Computed values

Compound; Symmetry; System; Method; Result
SrSnO₂; Pmmn; -; DD-r2SCANH; calculated smallest direct gap 2.544 eV
TiIn3; I4/mmm; -; r²SCAN; "electronic DOS in a window of about ±0.2 eV centered on the Fermi energy 0.479 states/eV per atom; mean Fermi velocity ⟨vF⟩ 4.762 10⁵ m/s; unscreened plasma energy averaged over polarisation directions 3.951 eV; intraband plasma energy for polarisation parallel to the basal plane 4.070 eV; c-axis Drude plasma frequency 3.701 eV; ρ × λ (directional average) 17.39 10⁻¹⁶ Ω m²"
Sn₃Pb₂Si₃; Amm2; at 3 GPa; MACE-MPA-0 (machine-learned potential); mean atomic volume 28.9 Å^3/atom
Zr₂Ag₃Ge; Pmm2; -; WC; mean atomic volume 18.0 Å^3/atom